Calculated properties

According to rigid-ion Morse (force field), Mg2SnO4 (magnesium orthostannate) [Pbam, No. 55] has an arithmetic mean of the Voigt and Reuss shear moduli of 75.41 GPa, an isotropic Young's modulus in the Voigt–Reuss–Hill (VRH) scheme of 192.7 GPa, a relative total energy (Imma phase taken as zero) of -9.72 meV/atom, a Poisson's ratio (Voigt–Reuss–Hill average) of 0.278, a speed of sound (longitudinal, polycrystalline) of 7.061 km/s and a polycrystalline transverse sound velocity of 3.918 km/s. In the lab, Mg2SnO4 (spinel, Fd-3m) shows a longitudinal speed of sound of 6.83 km/s (polycrystal) and a transverse speed of sound of 3.91 km/s (polycrystal).